DFT results

Mg3O8Zn5 [P3m1, #156], +1% biaxial strain in the (11-20) plane
functional: PBE+D3(BJ)
directionally averaged hole effective mass (harmonic mean): 0.843 m_0

cubic SrTiO3 [Pm-3m]
functional: AM05
remark: doubtful
directionally averaged hole effective mass (harmonic mean): 1.144 m_0

α-sodium hydroxide [Cmcm, #63]
functional: r2SCAN+D3(BJ)
remark: doubtful
directionally averaged hole effective mass (harmonic mean): 1.553 m_0

Ga3InS4 [P3m1, #156], +2% biaxial strain in the (0001) plane, other dimensions held
functional: r2SCAN+rVV10
directionally averaged hole effective mass (harmonic mean): 0.448 m_0
energy relative to the unstrained structure: 7.582 meV atom⁻¹
direction-averaged in-plane stress σip (positive for tension): 2.713 GPa

Mo3S8W [P-6m2, #187]
functional: GFN1-xTB (tight binding)
directionally averaged hole effective mass (harmonic mean): 1.001 m_0

high quartz (silica), -0.5% uniaxial strain along [0001]
functional: PBE
remark: doubtful
directionally averaged hole effective mass (harmonic mean): 2.936 m_0

InN3ScY [I4mm, #107], +2% biaxial strain in the (100) plane
functional: GLLB-SC
remark: doubtful
directionally averaged hole effective mass (harmonic mean): 0.411 m_0

In2Ga2SSe3 [P3m1], -2% biaxial strain in the (0001) plane
functional: r2SCAN+D3(BJ)
directionally averaged hole effective mass (harmonic mean): 0.466 m_0
energy relative to the unstrained structure: 7.239 meV atom⁻¹
direction-averaged in-plane stress σip (positive for tension): -2.239 GPa